With r2SCAN meta-GGA, we obtain for a (112̄0) slab of CdZn₃S₂Te₂ in P3m1 (film thickness 4.1 Å) an electron affinity of 3.08 eV.